DFT results

LAK on r²SCAN geometries predicts that a Ga atom (bonded to 4 O; 3.20 Å from the defect) at an O vacancy holding one H (charge -1; as H on metal; the missing O was bonded to 3 In and 1 Zn; nearest metals Zn at 1.6 Å, In at 2.0 Å, In at 2.3 Å, In at 2.5 Å and Ga at 3.6 Å) in InGaZnO₄ in the amorphous state (remark: such values missed their lab check; a learned potential made the glass; metals trap two of the electrons, and in HSE06 such forms are almost never as stable as charge +1) has a C_Q (e²qQ/h) of ⁷¹Ga of -12.1 MHz.
HSE06 on r²SCAN geometries predicts that a Ga atom (bonded to 5 O; 3.06 Å from the defect) at interstitial H (charge -1; as a hydroxyl; nearest metals Ga at 2.4 Å, Ga at 2.7 Å, Ga at 2.8 Å, Ga at 2.9 Å and Ga at 3.1 Å) in Ga₂O₃ in the amorphous state (remark: such values missed their lab check; a learned potential made the glass; metals trap two of the electrons, and in HSE06 such forms are almost never as stable as charge +1) has a C_Q (e²qQ/h) of ⁷¹Ga of 11.3 MHz.
LAK on r²SCAN geometries predicts that a Ga atom (bonded to 4 O at 1.82 to 1.86 Å) in a-InGaZnO (In:Ga:Zn = 2:1:1) (defect-free, quenched sample 5) (remark: such values missed their lab check; a learned potential made the glass) has a C_Q (e²qQ/h) of ⁷¹Ga of 18.8 MHz.
DFT-r2SCAN predicts that a Ga atom (bonded to 5 O at 1.87 to 2.01 Å) in amorphous indium-gallium oxide (1:1 In:Ga) (defect-free, quenched sample 1) (remark: such values missed their lab check; a learned potential made the glass) has a C_Q (e²qQ/h) of ⁷¹Ga of 15.6 MHz and a η (EFG) of 0.38.
LAK on r²SCAN geometries gives a Ga atom (bonded to 4 O; 3.20 Å from the defect) at an O vacancy (charge +2; the missing O was bonded to 3 Ga and 1 Zn; nearest metals Ga at 2.1 Å, Ga at 2.3 Å, Ga at 2.8 Å, Zn at 2.9 Å and Ga at 3.1 Å) in amorphous gallium-zinc oxide (5:1 Ga:Zn) (remark: such values missed their lab check; a learned potential made the glass; includes a lasting rearrangement of the glass) a C_Q (e²qQ/h) of ⁷¹Ga of -11.4 MHz.